Computed values

compound, system, theory, remark, result
"AlN (0001) face bearing NH3 on one in four first-layer Al atoms and NH2 on all the others, once it has adsorbed 4.0 HCl/nm²", "reaction HCl(g) → HCl(surface, split or whole), 1.00 nm² cell", r²SCAN+rVV10, not checked against measurements; the polar slab has an unscreened field, ΔEr averaged over coverage from 0 to this value -1.37 eV; mean ΔE_rxn from 2.0 nm⁻² up to this coverage -1.17 eV
clean adatom/rest-atom reconstructed Si(111)-(2×2) after uptake of 2.0 HBr/nm², "reaction HBr(g) → HBr(surface, split or whole), 1.53 nm² cell", HSE06//r²SCAN+rVV10, "r2SCAN+rVV10 missed its lab check on metals; a rebuilt layer, which a real surface needn't reach", ΔEr averaged over coverage from 0 to this value -2.97 eV; mean ΔE_rxn from 0.7 nm⁻² up to this coverage -2.93 eV
initially clean rutile SnO2(110) with 1.6 O atoms per nm² each replaced by 2 F atoms, "reaction O(surface) + F2(g) → 2 F(surface) + 1/2 O2(g), 1.29 nm² cell", rev-vdW-DF2//r²SCAN+rVV10, not checked against measurements; sensitive to the slab's thickness, ΔEr averaged over coverage from 0 to this value -4.83 eV
"initially bare rutile GeO2(110), after replacing 5.6 O per nm² by 2 Cl each", "reaction O(surface) + Cl2(g) → 2 Cl(surface) + 1/2 O2(g), 1.07 nm² cell", RPBE//r²SCAN+rVV10, "not checked against measurements; a rebuilt layer, which a real surface needn't reach; sensitive to the slab's thickness", ΔEr averaged over coverage from 0 to this value -0.43 eV
"Ge(111), with one Cl on each top Ge atom, after adsorbing 7.2 O per nm²", "reaction 1/2 O2(g) → O(surface), 1.25 nm² cell", r²SCAN+rVV10, "this method missed its lab check on metals; a rebuilt layer, which a real surface needn't reach", ΔEr averaged over coverage from 0 to this value -2.27 eV; mean ΔE_rxn from 2.4 nm⁻² up to this coverage -2.41 eV
"MgO(111) pre-hydroxylated to 13.1 bridging OH/nm², with 1.1 OH/nm² subsequently displaced by F", "reaction OH(surface) + HF(g) → F(surface) + H2O(g), 0.92 nm² cell", HSE06//r²SCAN+rVV10, not checked against measurements, ΔEr averaged over coverage from 0 to this value -0.97 eV
"O/CoSi2(111) (Si-Co-Si trilayer termination) at 3.6 O nm⁻², from the clean surface", "reaction O(g) → O(surface), 1.10 nm² cell", r²SCAN+rVV10, "not checked against measurements; a rebuilt layer, which a real surface needn't reach", ΔEr averaged over coverage from 0 to this value -6.52 eV
"F-covered Nb(110) at a coverage of 1.1 F atoms/nm², starting from the clean surface", "reaction F(g) → F(surface), 0.92 nm² cell", r²SCAN+rVV10, this method missed its lab check, ΔEr averaged over coverage from 0 to this value -5.93 eV
"I-covered Ru(0001) at a coverage of 11.9 I atoms/nm², starting from the clean surface", "reaction 1/2 I2(g) → I(surface), 0.76 nm² cell", RPBE//r²SCAN+rVV10, "r2SCAN+rVV10 missed its lab check; a rebuilt layer, which a real surface needn't reach", ΔEr averaged over coverage from 0 to this value -0.50 eV; mean ΔE_rxn from 7.9 nm⁻² up to this coverage 0.37 eV
"rearranged form of fluorinated α-Al2O3(1-102), with terminal F and bridging F, after replacing 2.5 O per nm² by 2 F each", "reaction O(surface) + 2 HF(g) → 2 F(surface) + H2O(g), 1.22 nm² cell", r²SCAN+rVV10, "not checked against measurements; a rebuilt layer, which a real surface needn't reach", ΔEr averaged over coverage from 0 to this value -1.89 eV; mean ΔE_rxn from 1.6 nm⁻² up to this coverage -1.84 eV
"I-covered TiN(100) at a coverage of 1.4 I atoms/nm², starting from the clean surface", "reaction I(g) → I(surface), 0.71 nm² cell", rev-vdW-DF2//r²SCAN+rVV10, not checked against measurements, ΔEr averaged over coverage from 0 to this value -2.92 eV
"diamond(111), with one H on each top C atom, after replacing 1.1 H per nm² by Cl", "reaction H(surface) + 1/2 Cl2(g) → Cl(surface) + 1/2 H2(g), 0.88 nm² cell", rev-vdW-DF2//r²SCAN+rVV10, r2SCAN+rVV10 missed its lab check on metals, ΔEr averaged over coverage from 0 to this value -0.32 eV
"N-covered Rh(100) at a coverage of 10.5 N atoms/nm², starting from the clean surface", "reaction N(g) → N(surface), 1.15 nm² cell", rev-vdW-DF2//r²SCAN+rVV10, "r2SCAN+rVV10 missed its lab check; a rebuilt layer, which a real surface needn't reach; r2SCAN+rVV10's magnetism here may be an artefact", ΔEr averaged over coverage from 0 to this value -5.23 eV
"α-quartz SiO2(10-10) with 7.6 vicinal silanols per nm², after replacing 0.8 OH per nm² by F", "reaction OH(surface) + HF(g) → F(surface) + H2O(g), 1.31 nm² cell", rev-vdW-DF2//r²SCAN+rVV10, not checked against measurements, ΔEr averaged over coverage from 0 to this value -0.12 eV
initially bare (100) surface of NbN after replacing 5.2 N per nm² with 3 F each, "reaction N(surface) + 3 HF(g) → 3 F(surface) + NH3(g), 0.78 nm² cell", r²SCAN+rVV10, "not checked against measurements; a rebuilt layer, which a real surface needn't reach; the slab may be too thin", ΔEr averaged over coverage from 0 to this value -3.23 eV; mean ΔE_rxn from 2.6 nm⁻² up to this coverage -2.67 eV
"TiO2-terminated tetragonal SrTiO3(001), initially clean, with 2.5 HCl nm⁻² adsorbed", "reaction HCl(g) → HCl(surface, split or whole), 1.21 nm² cell", RPBE//r²SCAN+rVV10, not checked against measurements, ΔEr averaged over coverage from 0 to this value -1.20 eV; mean ΔE_rxn from 0.8 nm⁻² up to this coverage -1.11 eV
"H-covered GaAs(110) at a coverage of 5.9 H atoms/nm², starting from the clean surface", "reaction 1/2 H2(g) → H(surface), 1.35 nm² cell", RPBE//r²SCAN+rVV10, r2SCAN+rVV10 missed its lab check on metals, ΔEr averaged over coverage from 0 to this value 0.04 eV; mean ΔE_rxn from 4.4 nm⁻² up to this coverage 0.05 eV
"Cl-covered InP(110) at a coverage of 10.9 Cl atoms/nm², starting from the clean surface", "reaction HCl(g) → Cl(surface) + 1/2 H2(g), 1.47 nm² cell", rev-vdW-DF2//r²SCAN+rVV10, "r2SCAN+rVV10 missed its lab check on metals; a rebuilt layer, which a real surface needn't reach", ΔEr averaged over coverage from 0 to this value -0.75 eV
"initially bare W(100), after adsorbing 7.5 F per nm²", "reaction F(g) → F(surface), 0.80 nm² cell", r²SCAN+rVV10, this method missed its lab check; r2SCAN+rVV10's magnetism here may be an artefact, ΔEr averaged over coverage from 0 to this value -5.66 eV
"O-covered Pd(111) at a coverage of 7.6 O atoms/nm², starting from the clean surface", "reaction 1/2 O2(g) → O(surface), 0.79 nm² cell", rev-vdW-DF2//r²SCAN+rVV10, "r2SCAN+rVV10 missed its lab check; a rebuilt layer, which a real surface needn't reach; its electronic state is in doubt; r2SCAN+rVV10's magnetism here may be an artefact", ΔEr averaged over coverage from 0 to this value -1.07 eV; mean ΔE_rxn from 5.1 nm⁻² up to this coverage -0.62 eV
"I-covered ZrN(100) at a coverage of 7.2 I atoms/nm², starting from the clean surface", "reaction 1/2 I2(g) → I(surface), 0.84 nm² cell", rev-vdW-DF2//r²SCAN+rVV10, not checked against measurements, ΔEr averaged over coverage from 0 to this value -1.80 eV; mean ΔE_rxn from 4.8 nm⁻² up to this coverage -1.06 eV
"GaN (0001) face bearing NH3 on one in four first-layer Ga atoms and NH2 on all the others, once it has adsorbed 3.8 HF/nm²", "reaction HF(g) → HF(surface, split or whole), 1.05 nm² cell", r²SCAN+rVV10, not checked against measurements; the polar slab has an unscreened field, ΔEr averaged over coverage from 0 to this value -1.45 eV; mean ΔE_rxn from 1.9 nm⁻² up to this coverage -1.38 eV
"I-substituted H/4H-SiC(0001) (one H atop each outermost Si, 6.1 H per nm² replaced)", "reaction H(surface) + 1/2 I2(g) → I(surface) + 1/2 H2(g), 0.98 nm² cell", HSE06//r²SCAN+rVV10, r2SCAN+rVV10 missed its lab check on metals; on the hexagonally stacked one of this polytype's two terraces, ΔEr averaged over coverage from 0 to this value -0.19 eV
"I-covered Au(100) at a coverage of 5.9 I atoms/nm², starting from the clean surface", "reaction 1/2 I2(g) → I(surface), 1.34 nm² cell", r²SCAN+rVV10, this method missed its lab check, ΔEr averaged over coverage from 0 to this value -1.45 eV; mean ΔE_rxn from 3.0 nm⁻² up to this coverage -1.35 eV